Formula  Space group  Case  Functional  Remark  Result
BiCu₆O₈  Fm3̄m  neutral Bi self-interstitial, 30 atoms/cell  PBEsol+DMFT  -  maximum dynamically screened moment of a d shell in the paramagnetic state 0.761 Bohr magnetons; instantaneous d-shell moment (maximum over sites) 0.943 Bohr magnetons
Pb2OF2  P42/nmc  (100) surface, 16.3 Å film  r2SCAN meta-GGA  -  IP 6.60 eV
PtRu₂Ti₃ (101)  P4/mmm  5.9 Å thick  HSE06 hybrid DFT  -  density of electronic states g(E) within roughly 0.2 eV on either side of the Fermi level 0.360 states/eV per atom
Os₂YSi₂  I4/mmm  -  WC  -  density of electronic states g(E) within roughly 0.4 eV on either side of the Fermi level 0.547 states/eV per atom
HfSc₂B₆ (101̄0)  P6/mmm  9.4 Å thick  r2SCAN meta-GGA  -  WF 3.75 eV
Bi₂AsS₂ (010)  C2/m  8.1 Å thick  DFT-LDA  -  theoretical min. direct gap 0.253 eV
TiHfSe₂Te₂  P3̄m1  -  r2SCAN meta-GGA  -  density of electronic states g(E) within roughly 0.4 eV on either side of the Fermi level 0.441 states/eV per atom
Ga₂Ti₃N  P4₁32  neutral N vacancy, 24 atoms/cell  r²SCAN+SOC  -  density of electronic states g(E) within roughly 0.4 eV on either side of the Fermi level 0.769 states/eV per atom
Sc6PtSeS  P-6  -  HSE06 hybrid DFT  -  theoretical electronic band gap 0.00 eV
AlGaS₃  Cmc2₁  nanosheet, layer count 2  PBEsol+D3  -  directionally averaged hole effective mass (harmonic mean) 1.711 m_e
Cu₃FrS₂  P3̄m1  neutral O interstitial defect, 36-atom cell, chemical potentials of the pure elements  HSE06 hybrid DFT  doubtful: it includes the strain energy of another functional's geometry  defect formation energy 0.96 eV
Mo₂V₂Ge₃Si₅  Amm2  Fe substitutional on vanadium (next to 3 Ge and 7 Si), 1 out of 6  HSE06 hybrid DFT  -  substitutional energy 2.05 eV
CuPt₂Co (112̄0)  R3m  5.3 Å thick  DFT (PBEsol)  -  density of electronic states g(E) within roughly 0.2 eV on either side of the Fermi level 0.989 states/eV per atom; degree of spin polarisation around E_F -40.04 %; largest local spin magnetic moment μ_spin 2.027 Bohr magnetons
CuAu₃ (101̄1)  P6₃/mmc  10.1 Å thick  HSE06 hybrid DFT  -  density of electronic states g(E) within roughly 0.2 eV on either side of the Fermi level 0.210 states/eV per atom
SnHf₈ (101)  I4/mmm  7.8 Å thick  r²SCAN+SOC  -  density of electronic states g(E) within roughly 0.2 eV on either side of the Fermi level 1.254 states/eV per atom
ordered PtSe₀.₅S₁.₅  P3̄m1  -  r²SCAN+D3(BJ)  -  crystallographic density D_x 8.128 g/cm3; nearest-neighbor distance averaged over all atoms 2.406 Å; cell parameter a 7.178 Å; cell parameter along the c axis 5.176 Å; average distance from S to its 3 nearest neighbors 2.389 Å; average distance from Se to its 3 nearest neighbors 2.507 Å
SnFe₁₃Ge₂  P4/mmm  -  r2SCAN meta-GGA  -  V/N 12.4 Å3/atom
RbCsH₂Cl₄ (100)  I422  7.2 Å thick  SG4  -  IP 6.88 eV
Ag5Sn  R32  Mg substituting for Ag (next to 10 Ag and 2 Sn), 1 in 20  HSE06 hybrid DFT  -  density of electronic states g(E) within roughly 0.4 eV on either side of the Fermi level 0.233 states/eV per atom
InNi₂Zr₂ (100)  Cmmm  7.8 Å thick  WC  doubtful: it includes the strain energy of another functional's geometry  surface energy σ 2.12 J/m2
Ni₄PdCoPt₂Si₄  I4mm  -  PET-OMat-S (machine-learned potential)  -  VRH shear modulus G 68.04 GPa; E_Hill 183.3 GPa; highest zone-center phonon frequency of the computed cell 450.7 cm⁻¹; enthalpy of mixing ΔH_mix from the P4mm end members PtPdNi₂Si₂ and PtCoNi₂Si₂ 2.896 meV/atom; ν_VRH 0.347; longitudinal sound velocity v_l (polycrystalline) 5.394 km s⁻¹
ZnAl₃Mn₄  Im3̄m  -  DFT (PBEsol)  -  V/N 12.4 Å3/atom
Y5P4Sb  R-3m  -  r²SCAN+SOC  -  density of electronic states g(E) within roughly 0.2 eV on either side of the Fermi level 0.136 states/eV per atom
PtVS₄  C2/m  neutral Pt vacancy, 36 atoms/cell  r2SCAN meta-GGA  -  density of electronic states g(E) within roughly 0.4 eV on either side of the Fermi level 0.249 states/eV per atom; degree of spin polarisation around E_F 50.77 %; net spin magnetization integrated over the cell 5.999 Bohr magnetons; largest local spin magnetic moment μ_spin 1.497 Bohr magnetons